crystal	space group	system	method	remark	result
Fe3CoSi4	R3	+3.6% biaxial strain in the (0001) plane	r2SCAN meta-GGA	doubtful	ΔE vs. the undeformed cell 35.65 meV/atom; average in-plane stress (tensile positive) 13.61 GPa
SnAs4Se7	No. 164	+2.4% uniaxial strain along [11-20]	rev-vdW-DF2	-	ΔE vs. the undeformed cell 3.117 meV/atom; uniaxial tensile stress (negative in compression) 1.775 GPa